Calculated properties

LDA on r²SCAN geometries run on boron nitride in F-43m, #216, (111) ISF, n = 2×10²⁰ cm⁻³ (remark: not checked against measurements) finished: fault energy = 200 mJ/m²
rev-vdW-DF2 run on CH3Cl adsorption on Si-terminated MnP-type RhSi(011), axes ordered b < a < c (remark: this method missed its lab check) finished: adsorption energy (negative if bound) = -0.44 eV, formation energy (against CH4(g), HCl(g) and H2(g)) = 0.41 eV
transition-state theory on ωB97M-V//r²SCAN+rVV10 run on methylated a-SiO2 (SiOCH model) with 2.8 Si-CH3 and 1.4 OH per nm², tris(dimethylamino)(methyl)silane adsorbed, 1.45 nm² surface unit cell (remark: not checked against measurements; one patch of a glass that a learned potential made; the slab may have a lower form) finished: Arrhenius activation energy of molecular desorption (250 °C) = 0.79 eV, log10 of the rate constant of molecular desorption in s⁻¹ (150 °C) = 9.0, log10 of the rate constant of molecular desorption in s⁻¹ (250 °C) = 10.8, log10 of the rate constant of molecular desorption in s⁻¹ (350 °C) = 12.0, log10 of the rate constant of molecular desorption in s⁻¹ (450 °C) = 12.9
r²SCAN + a Boltzmann size-effect model run on B2 nickel monoaluminide in Pm-3m, #221, J ⟂ [10-1] within the (111) surface plane, single crystal, Fuchs-Sondheimer-type diffuse surfaces with p = 0 (remark: not checked against measurements; its bulk resistivity comes from a calculation that missed its lab check) finished: square-wire resistivity at 295 K (5 nm wide) = 20.8 μΩ cm, square-wire resistivity at 295 K (10 nm wide) = 13.3 μΩ cm, square-wire resistivity at 295 K (20 nm wide) = 9.37 μΩ cm
rev-vdW-DF2//r²SCAN+rVV10 run on bare molybdenum(110), inhibitor layer of chlorotrimethylsilane (bound by SiMe3Cl → SiC3H9* + Cl*), 1.54 nm² surface unit cell (remark: r2SCAN+rVV10 missed its lab check on layers' densities and losses; its electronic state is in doubt) finished: saturation coverage (until sites run out or further molecules gain over 0.7 eV less than the first) = 2.0 molecules per nm²
harmonic transition-state theory on r²SCAN+rVV10//rev-vdW-DF2 run on reaction Ti(N(CH3)2)4* → Ti(CH3NCH2)(N(CH3)2)3* + H* on Si-terminated TiSi(210) (axes b < c < a) (remark: the same calculation in rev-vdW-DF2 missed its lab check on barriers) finished: log10 of the forward rate constant in s⁻¹ (200 °C) = 6.2, log10 of the forward rate constant in s⁻¹ (300 °C) = 7.3, log10 of the forward rate constant in s⁻¹ (400 °C) = 8.1, log10 of the backward rate constant in s⁻¹ (300 °C, per site at unit coverages) = 8.4, log10 of the reaction probability per collision from the gas (300 °C) = 0.0
r²SCAN+rVV10 run on surface of amorphous HfO2, initially clean, on which O atoms at an areal density of 2.5 nm⁻² have each been replaced with 2 F, surface unit cell of 1.20 nm² (remark: a rebuilt layer, which a real surface needn't reach; one patch of a glass that a learned potential made) finished: shift of the vacuum level from the unmodified surface (against the potential deep in the slab) = 0.16 eV
ωB97X-D3(BJ) run on gaseous TaCl4(NEt2)⁻, doublet, anion of: tetrachloro(diethylamido)tantalum finished: highest Hirshfeld spin population on one Cl atom = 0.06, Hirshfeld spin population on the diethylamido ligand = 0.07
HSE06 on r²SCAN geometries run on amorphous InGaZnO4 of low density (5.53 g/cm³), In atom (bonded to 5 O; 2.97 Å from the defect) at an O vacancy holding one H (charge -1; as H on metal; the missing O was bonded to 3 In and 1 Ga; nearest metals Ga at 2.0 Å, In at 2.2 Å, In at 2.3 Å, In at 2.7 Å and In at 3.0 Å) (remark: such values missed their lab check, which had only other elements; a learned potential made the glass; metals trap two of the electrons, and in HSE06 such forms are almost never as stable as charge +1) finished: quadrupole coupling C_Q of ¹¹⁵In = 171 MHz
RPBE-D3//r²SCAN+rVV10 run on Mo(NMe2)4 adsorbed on bare monoclinic WO3(001), 0.92 intact molecules per nm² (remark: not checked against measurements; the gap nearly closes, so it's sensitive to the cell and method) finished: adsorption energy (negative if bound) = -2.88 eV
B2GP-PLYP-D3(BJ)//ωB97X-D3(BJ) run on gas-phase dissociative ionization e⁻ + AlH(NEt2) → Al(NEt2)⁺ + H + 2 e⁻ (remark: not checked against measurements) finished: thermochemical threshold energy at 0 K = 9.31 eV
r²SCAN+rVV10 run on Zr on Se's site in free-standing monolayer 1T-ZrSe2 (remark: depends on the cell's size; the same atoms are lower as another defect; not checked against measurements) finished: formation energy when neutral (from hcp Zr and solid Se) = 4.03 eV, formation energy when neutral (Zr-rich) = 1.79 eV, formation energy when neutral (Se-rich) = 8.51 eV
scalar-relativistic r²SCAN run on an isolated pair of neutral Be and Zn atoms, lowest electronic state found, relative to the separate atoms (remark: not checked against measurements) finished: interaction energy (0.1 Å apart) = 8511.4 eV, interaction energy (0.125 Å apart) = 5928.8 eV, interaction energy (0.15 Å apart) = 4312.1 eV, interaction energy (0.2 Å apart) = 2459.4 eV, interaction energy (0.25 Å apart) = 1509.4 eV, interaction energy (0.3 Å apart) = 986.9 eV
ωB97M-V//ωB97X-D3(BJ) run on gas-phase bond fission of MoF6 yielding MoF5 + F (remark: not checked against measurements) finished: bond dissociation energy at 0 K = 3.54 eV
LAK on r²SCAN geometries run on InAs (F-43m) with S on 3.7% of the As sites (6.6×10²⁰ cm⁻³), periodic array of neutral dopants, at the undoped r2SCAN+rVV10 lattice, no spin-orbit coupling (remark: not checked against measurements) finished: band velocity relative to the undoped band's (corrected for the array's band folding, at the Fermi surface) = 0.97, spectral weight kept by the unfolded band (at the Fermi surface) = 89 %, share of the band on S (at the Fermi surface) = 2.7 %, share of the band on the replaced atom before doping (at the Fermi surface) = 1.4 %
B3LYP-D4/C-PCM run on breaking of the Si–N bond by two molecules of aqueous HF in a Si(OH)3-NHSiH3 cluster representing silicon nitride, with 3 extra water molecules treated explicitly, 1 mol L⁻¹ preassembled etchant, via an associative pathway (remark: this method missed its lab check; ωB97M-V's Si-N barriers are far below those from measured etch rates) finished: Gibbs energy rise at 25 °C (between the two points that set ωB97M-V's barrier) = 38.7 kJ/mol
rev-vdW-DF2//r²SCAN+rVV10 run on pristine TiN(100), reaction Ru(tmm)(CO)3 → Ru(tmm)(CO)2* + CO* (Ru(tmm)(CO)3 = tricarbonyl(trimethylenemethane)ruthenium) at a full inhibitor layer of methanethiol (bound by MeSH → CH3S* + ½ H2; 6.2 per nm²), less one molecule per cell,, 1.78 nm² surface unit cell (remark: not checked against measurements; other bonds change too) finished: reaction energy (from the separated reactants to the adsorbed products) = 0.91 eV
r²SCAN+rVV10 run on SiH3(NMe2) adsorbed on hydroxylated wurtzite ZnO(10-10), with 3.0 terminal OH, 3.0 bridging OH and 3.0 H2O per nm², coverage 0.75 per nm², intact (remark: not checked against measurements; at best metastable, as a reacted form is lower in r2SCAN+rVV10) finished: adsorption energy (negative if bound) = -0.59 eV
ωB97X-D3(BJ) run on gaseous CH3, name: methyl radical finished: harmonic wavenumber (mode 1 of 6 in ascending order) = 524 cm-1, harmonic wavenumber (mode 2 of 6 in ascending order) = 1414 cm-1, harmonic wavenumber (mode 3 of 6 in ascending order) = 1414 cm-1, harmonic wavenumber (mode 4 of 6 in ascending order) = 3134 cm-1, harmonic wavenumber (mode 5 of 6 in ascending order) = 3313 cm-1, harmonic wavenumber (mode 6 of 6 in ascending order) = 3313 cm-1
r²SCAN run on amorphous In-Zn oxide (In:Zn = 1:1), O atom (bonded to 3 In and 1 Zn; to 4 In without the defect; 1.55 Å from the defect) at an O vacancy (charge +2; the missing O was bonded to 3 In and 1 Zn; nearest metals Zn at 2.1 Å, In at 2.2 Å, In at 2.5 Å, In at 2.7 Å and Zn at 3.4 Å) (remark: not checked against measurements; a learned potential made the glass; without the cell's charged background, about 0.2 eV higher per unit of positive charge; with the core hole its sign may differ) finished: initial-state O 1s binding-energy shift (relative to its element's mean in the defect-free film) = 0.28 eV, initial-state O 1s binding-energy shift (relative to the same atom without the defect) = 0.12 eV
PBEsol (partly with r²SCAN force constants) + T-matrix and Boltzmann transport run on zinc blende boron monoarsenide, N_i defect, defects of charge -1 at 1×10²⁰ cm⁻³, 300 K, single-mode relaxation time approximation, no scattering by free electrons or holes (remark: the same calculation in r2SCAN missed its lab check on dopants that give free carriers; from a small supercell, whose images affect the defect strongly; rough, as an atom is too loosely held to be harmonic; rough, as it relaxed to another structure than r2SCAN's; that move may be an artifact of one k-point; rough, as its distortion may be an artifact of one k-point) finished: phonon frequency (below which 50% of the heat is carried) = 3.6 THz, phonon mean free path (below which 50% of the heat is carried) = 250 nm
r²SCAN+rVV10 run on amorphous Si3N4, surface groups: 4.3 NH2/nm² + 4.3 NH/nm², reaction N-H* + MoCl5 → N-MoCl4* + HCl at a full inhibitor layer of butanoic acid (bound by nPrCOOH + NH2* → C4H7O2* + NH3; 4.3 per nm²), 1.16 nm² surface unit cell (remark: not checked against measurements; its edge-sharing tetrahedra may be unusually reactive; one patch of a glass that a learned potential made; the separated products may be too high; the slab has a lower form) finished: reaction energy (from the separated reactants to the separated products) = -0.11 eV
rev-vdW-DF2 with HSE06 band edges run on ScAl7N8 in Cm, #8, W_Al defect, ordered alloy, Wyckoff position 2a, coordinated by 4 N at an average distance of 1.91 Å, chemical potentials referenced to the elemental phases (remark: not checked against measurements) finished: formation energy with Fermi level in mid gap = 4.78 eV, most stable charge with Fermi level in mid gap = 1 e
RPBE on r²SCAN geometries run on cobalt disilicide in Fm-3m, #225, vacancy-mediated silver diffusion, substitutional on the Si site, paired with V_Si (remark: not checked against measurements; a structure wasn't relaxed in its final electronic state; an upper bound; activation energies built on it missed their lab check) finished: migration barrier (in all three dimensions) = 1.49 eV, top of the highest hop in which the guest moves (above the lowest guest-vacancy pair) = 1.10 eV
HSE06-D3(BJ)//r²SCAN+rVV10 with a CCSD(T) cluster correction run on otherwise H-covered Si(110), reaction SiH2Cl* + H* → SiH2* + HCl(g) (elimination from an adsorbed fragment; the group's Cl leaves with the other site's H) at two bonded surface atoms (Ge-SiH2Cl and Ge-H), 1.25 nm² cell (remark: not checked against measurements; the path's product lies well above the lowest) finished: reaction energy (to the separated products) = 3.08 eV
r²SCAN run on 4H-carborundum, N_C-Mg_Si, 4H polytype, charge -1, Cs symmetry, local vibrational mode: the 2nd highest of 2, in a phonon gap (remark: its lab check passed, but had no case like this) finished: harmonic wavenumber = 710 cm-1, harmonic wavenumber (¹⁵N in place of ¹⁴N at the defect's N) = 702 cm-1
transition-state theory on ωB97M-V//PBE0-D3(BJ) run on gas-phase reaction Se(OEt)2 → SeH(OEt) + MeCHO (remark: not checked against measurements) finished: log10 of the high-pressure rate constant in s⁻¹ (200 °C) = -9.0, log10 of the high-pressure rate constant in s⁻¹ (300 °C) = -5.1, log10 of the high-pressure rate constant in s⁻¹ (400 °C) = -2.4
LAK on r²SCAN geometries run on non-crystalline In–Ga–Zn oxide with [In]:[Ga]:[Zn] = 3:1:2, In atom (neighbours O at 2.08, 2.16, 2.16 and 2.29 Å; H at 1.79 Å; nearest metal In at 2.99 Å; 1.79 Å from the defect) at interstitial H (charge -1; as H on metal; nearest metals In at 1.8 Å, In at 2.1 Å, Zn at 2.6 Å, Ga at 3.1 Å and In at 3.2 Å) (remark: such values missed their lab check, which had only other elements; a learned potential made the glass; usually not the lowest form at this charge) finished: quadrupole coupling C_Q of ¹¹⁵In = -204 MHz, field-gradient asymmetry η = 0.55
B3LYP-D4/C-PCM with no outer waters run on In(C3H5O3)(H2O)4²⁺ (aq), octahedral, singlet, ligand bound by 1 alcohol OH and 1 carboxyl O, protonated at coordinated alcohol O; ligand, in any protonation state: L-lactate finished: O-H bond length of the most positive H = 0.974 Å, zero-point energy = 482.1 kJ/mol, coordination number of In = 6
CCSD(T)//ωB97X-D3(BJ) run on gas-phase ion-pair formation e⁻ + BMeEt → BMe⁺ + C2H5⁻ + e⁻ (remark: not checked against measurements) finished: thermochemical threshold energy at 0 K = 12.01 eV
B3LYP-D4/C-PCM run on second transition state in the aqueous cleavage of the Si-H bond of Si(OH)3-H by F⁻, 3 further explicit waters, etchant at 1 mol/L, associative path; at this point: Si-H breaks finished: Si-H distance (bond to the leaving group) = 2.318 Å, magnitude of the imaginary frequency = 360 cm-1
RPBE-D3//r²SCAN+rVV10 run on pyrrole adsorbed on Si(100)-(2×1), with one OH and one H on each dimer, and every OH on the same side of the row, 0.85 intact molecules per nm² (remark: not checked against measurements) finished: adsorption energy (negative if bound) = -0.56 eV